zinc-blende indium monophosphide, hydrogen at an interstitial site (H_i), charge 0, spin 1/2, about C3v symmetry, nucleus: In with 4 P at 2.55 to 2.56 Å, 4.23 Å from the atom with the most spin, mean of 3 alike
functional: HSE06
remark: this charge is never the stable one; the isotropic part lacks core polarization
A_iso(¹¹⁵In): 151 MHz
¹¹⁵In dipolar hyperfine coupling T (A∥ = A_iso + 2T): 6.68 MHz